First-principles data

With r²SCAN+rVV10, we obtain for LiYPaSe$_{4}$ in Imma, No. 74 a convex hull distance ΔE$_{hull}$ of 45 meV atom⁻¹, a cohesive energy E$_{c}$ of 5.16 eV per atom, a density ρ of 5.35 g/cc and a ΔE$_{f}$ with SOC of -1.778 eV per atom.
Calculations on SrFe$_{5}$As$_{3}$ in Cmcm, No. 63 with r2SCAN meta-GGA yield a Bader volume averaged over Sr sites of 18.6 Å^3, a Bader volume averaged over Fe sites of 12.7 Å^3 and a Bader volume averaged over As sites of 22.6 Å^3.
With r²SCAN+rVV10, we obtain for KLi$_{2}$LaI$_{6}$ in R3, No. 146 a ΔH$_{f}$ of -1.5 eV per atom.
With r2SCAN meta-GGA, we obtain for Cu2Au5Al in Pbam (remark: metallic, and in good metals electrons carry most of the heat) a K/μ of 4.79, a compressional wave velocity of 3.59 km s⁻¹, a transverse sound velocity of 1.45 km s⁻¹, an average elastic wave velocity v$_{m}$ of 1.64 km s⁻¹, a Debye characteristic temperature of 195 K and a lower limit of lattice thermal conductivity of 0.58 W/m-K.
With r2SCAN meta-GGA, we obtain for Y$_{2}$MnAgC in P4/mmm, No. 123 a Bader volume averaged over Y sites of 15.9 Å^3, a Bader volume averaged over Mn sites of 17.5 Å^3, a Bader volume averaged over Ag sites of 31.9 Å^3 and a Bader volume averaged over C sites of 15.8 Å^3.
Calculations on Rb$_{2}$Hg$_{2}$SnI$_{4}$ in I4/mmm, No. 139 with r²SCAN+rVV10 yield an optical absorption per unit volume of a small spherical particle in water between 400 and 700 nm of 13 μm²/μm³ and an optical absorption per unit volume of a small spherical particle in water between 700 and 1350 nm of 7.8 μm²/μm³.
Calculations on HfNbSe$_{4}$ in C2/m, No. 12 with r²SCAN+rVV10 yield a ΔH$_{f}$ of -1.2 eV per atom.
With r2SCAN meta-GGA, we obtain for Cu$_{2}$V$_{2}$O$_{7}$ in C2/m, No. 12 a ΔH$_{f}$ of -1.9 eV per atom.